Calculated properties

MnGaV2O8 in P-1 / r2SCAN+U / magnetic moment per atom 0.0 μ_B/atom
Pb2OF2 in P4_2/nmc / HSE06 / calculated band gap 4.0 eV
YRhO3 in Pnma / r2SCAN / density 6.98 g/cm3 / ΔE vs. competing phases -43 meV/atom / cohesive energy E_c 6.04 eV/atom
Pt3IrS8 in P2/m / r2SCAN / calculated band gap 0.1 eV
Mg3GeSb4(BF4)4F18 in R3 / r2SCAN+rVV10 / density 3.71 g/cm3 / ΔE vs. competing phases 30 meV/atom / cohesive energy E_c 4.64 eV/atom
Hf2ZrN4 in Fd-3m, carriers: electrons, per-atom: 0.05 / r2SCAN / r2SCAN-calculated critical temperature for superconductivity at an electron doping level of 0.05 per atom 0.0 K / r2SCAN superconducting transition temperature from anisotropic theory with 0.05 added electrons per atom 0.0 K / EPC constant λ at an n-type doping level of 0.05 electrons/atom (r2SCAN) 0.22 / r2SCAN logarithmically averaged phonon energy ħω_log with 0.05 added electrons per atom 36.9 meV
Cd2Te3O8 in C2/c, temperature: 900, bands: hse06, carriers: electrons, doping: 19 / AMSET without the carriers' screening of phonons (r2SCAN's bands fitted to HSE06's, with spin-orbit coupling) / AMSET-calculated electron mobility μ_e at 900 K 1 cm²/(V s) / electron mobility μ_e at 900 K along the second-highest-mobility axis (AMSET) 0.0 cm²/(V s) / ratio of POP to total scattering rate for electrons in the pristine crystal at T = 900 K 98 % / intrinsic electron–polar-phonon scattering rate at 900 K 1252.5 per ps / AMSET carrier mobility at an n-type doping level of 10¹⁹ cm⁻³ and T = 900 K 1 cm²/(V s) / n-type electrical conductivity from AMSET at a carrier density of 10¹⁹ cm⁻³ and T = 900 K 1 S/cm
(010) Cs9Mg4P4 surface in Cmmm / r2SCAN / surface energy 0.0 J m-2
Li2CuTaTe4 in P-42m / r2SCAN / density 4.91 g/cm3 / ΔE vs. competing phases 27 meV/atom / cohesive energy E_c 3.65 eV/atom
BaAgSb in P6_3/mmc, temperature: 900, bands: hse06, carriers: holes, doping: 19 / AMSET without the carriers' screening of phonons (r2SCAN's bands fitted to HSE06's, with spin-orbit coupling) / AMSET-calculated hole mobility μ_h at 900 K 85 cm²/(V s) / second-best-axis μ_p at 900 K computed with AMSET 117 cm²/(V s) / ratio of POP to total scattering rate for holes in the pristine crystal at T = 900 K 97 % / hole POP scattering rate at 900 K (undoped crystal) 114.6 per ps / hole drift mobility μ computed using AMSET at a carrier density of 10¹⁹ cm⁻³ and 900 K 74 cm²/(V s) / p-type conductivity at p = 10¹⁹ cm⁻³ and 900 K (AMSET) 135 S/cm
ordered Ca3Al2Sb3.75As0.25 in Pm / r2SCAN with the gap of HSE06, with independent particles / extinction coefficient k of the film at 365 nm 2.46 / n (film, λ = 365 nm) 4.03
FeAl4N5 in I-4 / r2SCAN / volume per atom 11 Å3/atom
In2Al2GeTe4 in C2 / HSE06 / calculated band gap 1.9 eV
BiTa3O10 in Pmm2 / r2SCAN, without spin-orbit coupling, averaged at 300 K, over all directions / avg. m_h* 2.53 m₀
Ge31Si in P-4m2 / r2SCAN / calculated band gap 0.4 eV
WReB in P4/mbm / r2SCAN / volume per atom 12 Å3/atom
(100) Ga2CN surface in P-4m2 / r2SCAN / surface energy 0.6 J m-2
(100) ordered MgSn0.5Ge0.5Sb2 surface in I-4 / r2SCAN / surface energy 0.6 J m-2
(111) delta′-LiAl3 surface in Pm-3m / r2SCAN / E_vac − E_F 4.0 eV
KCuSn2Te3 in P6_3mc / r2SCAN, on the structure from HSEsol / ion-clamped dielectric constant from the r2SCAN meta-GGA 14.20
Zn2AsN3 in Cc, temperature: 300 / Boltzmann equation in PET-MAD, on a structure that the potential relaxed and DFT didn't / κ_C/(κ_P + κ_C) at room temperature (phonon BTE, ML potential) 0.72 % / 4ph share of the total scattering rate of heat-carrying phonons at room temperature (phonon BTE with an ML potential) 3.9 % / phonon mean-free-path at a normalised accumulated thermal conductivity of 0.5 at room temperature (Peierls–Boltzmann equation, ML interatomic potential) 231.1 nm / lattice contribution to the a-axis thermal conductivity at room temperature (MLFF + BTE) 39.55 W m⁻¹ K⁻¹ / MLIP-BTE κ_l ∥ b at room temperature 33.98 W m⁻¹ K⁻¹ / lattice thermal conductivity κ_L in the c direction at room temperature from the phonon BTE with a machine learning interatomic potential 38.18 W m⁻¹ K⁻¹
HgPbSb in P-6m2 / r2SCAN+rVV10 / magnetic moment per atom 0.0 μ_B/atom
Hf2CN in R-3m / r2SCAN, from the optical spectrum / free-carrier plasma frequency ω_p 6.94 eV
GdNbO4 in C2/c, (010) surface / r2SCAN / surface energy 0.8 J m-2
CaMgMn2O4 in Pc / r2SCAN, with HSE06's ε∞ / highest zone-centre phonon wavenumber with the longitudinal-optical (LO) correction 628 cm^-1
WO3 in P2_1/c / r2SCAN / modulus of rigidity 48 GPa / E-modulus 108 GPa
GeBO3 in P2_1/c / HSE06 / ΔE_f -1.9 eV/atom
Sc4N3 in Cmmm / r2SCAN / volume per atom 13 Å3/atom
(10-13) BaAlGe surface in P6_3/mmc / r2SCAN / E_vac − E_F 2.7 eV
TaReO6 in P1 / r2SCAN+rVV10 / bulk modulus B 26 GPa
La6Y3BiP6S2 in R-3 / a learned potential, on a structure that the potential relaxed and DFT didn't / V_MLIP (MLIP-relaxed geometry, not DFT-relaxed) 25.84 Å3/atom / MLIP formation energy (MLIP-relaxed structure, no DFT relaxation) -1.868 eV/atom / energy relative to competing phases from a machine-learning potential, on a geometry optimized with the potential but not with DFT 45 meV/atom
(NO2)W2F13 in P-1, (011) surface / r2SCAN+rVV10 / ionization energy 8.8 eV